DFT results

When holes in Ba2TeSe5 [Cm] is calculated with r2SCAN with spin–orbit coupling (remark: The undoped crystal's own electrons and holes change the coefficient by 10 μV/K or more up to 10¹⁸ per cm³ at 600 K and up to 10¹⁹ at 900 K, and the second set's often at heavier doping and lower temperature too. Those values, of which some even have their sign reversed, hang on the gap, and on giving electrons and holes the same relaxation time. r2SCAN usually makes a gap too narrow. HSE06 gives these bands a gap of 0.99 eV), the Seebeck coefficient at 900 K (doping 1e+18 per cm³) is -21 μV/K, the Seebeck coefficient at 900 K (doping 1e+19 per cm³) is 387 μV/K, the Seebeck coefficient at 900 K (doping 1e+20 per cm³) is 298 μV/K and the Seebeck coefficient at 900 K (doping 1e+21 per cm³) is 125 μV/K.
We ran r2SCAN and r2SCAN+rVV10 on ordered MgTe0.5Se0.5 [Cm] (remark: signs depend on the cell's orientation) and found that its Pockels coefficient (r23) is 0.64 pm/V, its Pockels coefficient (r42) is 0.53 pm/V, its Pockels coefficient (r11) is -0.53 pm/V, its Pockels coefficient (r31) is 0.36 pm/V, its Pockels coefficient (r53) is 0.34 pm/V and its Pockels coefficient (r21) is 0.31 pm/V.
When CdI2-type VCl2 [P-3m1] is calculated with r2SCAN+U+rVV10, the rms displacement along one axis at 298 K (V) is 0.103 Å and the rms displacement along one axis at 298 K (Cl) is 0.109 Å.
We ran DFT-r2SCAN on FeZr2S4 (iron zirconium sulfide) [Cm] and found that its mean phonon frequency (Fe) is 197 cm-1, its mean phonon frequency (Zr) is 158 cm-1 and its mean phonon frequency (S) is 269 cm-1.
When Pb2LiB5O10 [P2_1/m] is calculated with DFT-r2SCAN, the highest polar longitudinal frequency is 1465 cm-1.
We ran HSE06 with spin–orbit coupling on conduction electrons in protoenstatite (MgSiO3) and found that its Seebeck coefficient at 300 K (doping 1e+18 per cm³) is -387 μV/K, its Seebeck coefficient at 300 K (doping 1e+19 per cm³) is -198 μV/K and its Seebeck coefficient at 300 K (doping 1e+20 per cm³) is -60 μV/K.
We ran DFT-r2SCAN on KC8 (potassium carbide) [Fddd] and found that its plasma energy is 4.2 eV, its root mean square Fermi speed is 0.63 ×10⁶ m/s, its states of both spins at Fermi level is 0.21 per eV per atom, its electron phonon coupling lambda is 0.43, its transport electron phonon coupling is 0.46 and its phonon energy below which half of the transport coupling lies is 130 meV. Experiment gives KC8 (Fddd) a plasma energy of 5.8 eV (unscreened, graphite intercalation compound, EELS) and an electron–phonon coupling constant of 0.3 (by McMillan's formula, from measured Tc and Debye temperature, Coulomb pseudopotential 0.1 assumed).
We ran DFT-r2SCAN on La3SbO4Cl4 [Pmm2] and found that its rms displacement at 298 K (La, a) is 0.071 Å, its rms displacement at 298 K (La, b) is 0.074 Å, its rms displacement at 298 K (La, c) is 0.092 Å, its rms displacement at 298 K (Sb, a) is 0.112 Å, its rms displacement at 298 K (Sb, b) is 0.072 Å and its rms displacement at 298 K (Sb, c) is 0.085 Å.
We ran r2SCAN with spin–orbit coupling on MgCd2O3 (magnesium cadmium oxide) [Cmc2_1] (remark: The undoped crystal's own electrons and holes change the coefficient by 10 μV/K or more up to 10¹⁸ per cm³ at 900 K, and the second set's often at heavier doping and lower temperature too. Those values hang on the gap, and on giving electrons and holes the same relaxation time. r2SCAN usually makes a gap too narrow. HSE06 gives these bands a gap of 2.27 eV) and found that its undoped Seebeck coefficient with scattering by density of states (900 K) is -669 μV/K.
When electrons in Ag2ZrTeO6 [R-3] is calculated with r2SCAN with spin–orbit coupling, the highest power factor over relaxation time (with a coefficient of at least 100 microvolt per K, 300 K) is 8.4 ×10¹⁰ W/(m K² s).
When the Nb-Ga compound Nb3Ga2 [P4/mbm] is calculated with DFT-r2SCAN, the vibrational free energy (50 K) is 36 meV/atom, the vibrational free energy (100 K) is 34 meV/atom, the vibrational free energy (200 K) is 19 meV/atom, the vibrational free energy (298 K) is -7 meV/atom, the vibrational free energy (600 K) is -126 meV/atom and the vibrational free energy (1000 K) is -344 meV/atom.
When Ca11C2N10 [P4_2/mnm] is calculated with DFT-r2SCAN, the rms displacement along one axis at 298 K (Ca) is 0.093 Å, the rms displacement along one axis at 298 K (C) is 0.094 Å and the rms displacement along one axis at 298 K (N) is 0.107 Å.